r2SCAN on r2SCAN+rVV10 geometries predicts that the adsorbed product of the step O-H* + WF6 → O-WF5* + HF on α-quartz SiO2(10-10) with 7.6 vicinal silanols per nm² (coverage 0.76 per nm²) (remark: the product may have lower forms) has an adsorbate-induced vacuum level shift relative to the adsorbate-free surface of 0.25 eV.
r2SCAN predicts that Mo-doped Zn2SnO4 (P4122), 12.5% Mo_Sn, 1.5×10²¹ cm⁻³ (periodic array of neutral dopants, at the undoped r2SCAN lattice, no spin-orbit coupling) (remark: not checked against measurements) has a dopant scattering strength for electrons 1.69 eV from the band edge at scattering vector 0.81 Å⁻¹, as rms matrix element times cell volume of 39 eV Å³.
r2SCAN on HSE06 geometries predicts that the Zr_Al–O_N center in Al1 N1 (charge 0, spin 1, about Cs symmetry, nucleus: Al with 1 O at 1.82 Å and 3 N at 1.85 to 1.88 Å, 3.21 Å from the atom with the most spin, mean of 2 alike) (remark: the ground state is unsure; the isotropic part lacks core polarization) has an isotropic ²⁷Al HFCC of 6.06 MHz and a b(²⁷Al) = (A∥ − A_iso)/2 of 0.52 MHz.
r2SCAN+rVV10 predicts that a Cl atom (in Cl5Si2; bonded to Si; one of 4 alike) of reacted Si2Cl6 (split into Cl5Si2 (on Al) and Cl (on Al)) on bare Al(111) slab (coverage 0.91 per nm²) (remark: other products may be lower) has a bond distance R(Cl–Si) of 2.03 Å and a height h above the top non-H atom of the adsorbate-free slab of 5.8 Å.
HSE06 ΔSCF on r2SCAN+rVV10 geometries predicts that a C atom (bonded to 3 H and Al; one of 2 alike) of intact adsorbed AlMe2(OiPr) on ZrO2(-111) (monoclinic, clean surface) (coverage 0.75 per nm²) (remark: its lab check passed, but had no case like this) has a C 1s binding energy (referenced to the vacuum level of the adsorbate-free surface, calibrated to one measured line) of 288.61 eV.
r2SCAN gives a N_i center in Si2 Ta1 in P6222, hexagonal (most stable site, N next to 2 Si and 1 Ta) a shortest nitrogen-silicon distance of 1.72 Å, a shortest nitrogen-tantalum distance of 2.03 Å and a distance between the N atom and the closest Si site of the perfect lattice of 1.47 Å.
rev-vdW-DF2 gives bilayer In2S3 in the α-In2Se3 structure, fourfold sides pointing away from the interface, on the sliding path from AbBcA BaCcB to AbBcA CbAaC stacking (under a vertical pressure of 1 GPa, sites lettered from the bottom, anions in capitals) (remark: not checked against measurements; a layer's own planes slip at some shifts, so it may keep its form only by symmetry; this method probably binds layers somewhat too strongly; a change to the β form may be easier than sliding) a barrier height along the sliding path of 33.95 meV per unit cell and a sliding energy barrier per unit area of 2.590 meV Å⁻².
r2SCAN predicts that an O atom (bonded to 2 Ga and 1 Zn; 3.71 Å from the defect) at interstitial H (charge +1; as a hydroxyl; nearest metals Ga at 2.3 Å, Zn at 2.3 Å, Ga at 2.7 Å, Ga at 3.0 Å and Ga at 3.6 Å) in amorphous gallium-zinc oxide (5:1 Ga:Zn) (remark: not checked against measurements; a learned potential made the glass; without the cell's charged background, about 0.2 eV higher per unit of positive charge; with the core hole its sign may differ) has an initial-state O 1s core-level binding energy shift relative to the O average in the defect-free film of -0.11 eV and a change in the atom's initial-state O 1s binding energy on introducing the defect of -0.24 eV.
PBEsol ΔSCF on r2SCAN+rVV10 geometries gives a Si atom (in a molecule with no bond to the surface; bonded to 3 Cl and Si; one of 2 alike) of intact adsorbed Si2Cl6 on bare Ir(111) slab (coverage 0.98 per nm²) (remark: not checked against measurements; at best metastable, as a reacted form is lower; a charge-transfer final state, so the main line may lie higher) a work-function-corrected Si 2p3/2 BE shift (adsorbate-free surface Φ added) relative to Si bonded to 3 Cl and Si in gas-phase Si2Cl6 of -1.00 eV.
optB86b-vdW gives a bilayer of WSiGeN4 (N-Si-N-W-N-Ge-N from the bottom) on WSiGeN4 (N-Ge-N-W-N-Si-N from the bottom) in AbBcBbA AcCbCcA stacking (sites lettered from the bottom, anions in capitals) (remark: not checked against measurements) an energy of this stacking minus that of AbBcBbA BaAcAaB stacking of 87.81 meV per unit cell and a van der Waals gap (distance between facing atomic planes) of 3.476 Å.
RPBE//r2SCAN+rVV10 gives the reaction 1/2 S2(g) → S(surface) on S/Si(100), coverage 0.8 S nm⁻², adsorbed on the clean p(2×2) buckled-dimer reconstruction (1.18 nm² cell) (remark: r2SCAN+rVV10 missed its lab check on metals) an average ΔE of reaction over the coverage range from zero to the present coverage of -2.05 eV.
r2SCAN molecular dynamics predicts that one impact of a neutral 50 eV Ne atom on fluorinated monoclinic HfO2(-111) surface with 18.3 F atoms per nm² (incident along the normal, aimed at a point 0.1 Å from the highest Hf atom, on a line that passes 0.54 Å from F 1.8 Å above the top and 0.10 Å from Hf at the top, slab at 0 K, depths below the host's highest atom, negative above it) (remark: one trajectory, not a mean) has a potential energy change at 0.6 fs of 0.01 eV, a potential energy change at 3.6 fs of 0.23 eV, a potential energy change at 6.6 fs of 3.77 eV, a potential energy change at 10 fs of 19.84 eV, a potential energy change at 15.1 fs of 5.19 eV and a potential energy change at 20.7 fs of 12.50 eV.